Simulation summary

With r2SCAN, we obtain for Ti6PdBi2 (P-62m, #189) a states at the Fermi level per eV per atom of its element (Ti 3d) of 0.89, a states at the Fermi level per eV per atom of its element (Pd 4d) of 0.13, a states at the Fermi level per eV per atom of its element (Bi 6s) of 0.004 and a states at the Fermi level per eV per atom of its element (Bi 6p) of 0.043.
Calculations on CaBe13 (Fm-3c) with r2SCAN yield an elastic constant (C11) of 293 GPa, an elastic constant (C12) of 3.4 GPa and an elastic constant (C44) of 116 GPa.